lanthanum thallium carbide La3TlC in Pm-3m, (110) surface plane, top layer a half layer of La, then LaTlC; r2SCAN; outward relaxation of surface La atoms relative to the slab center -0.51 angstrom
α-calcium tetrahydroborate(111) surface in Fddd, top layer a half layer of H, then H; r2SCAN; outward relaxation of surface H atoms relative to the slab center -0.50 angstrom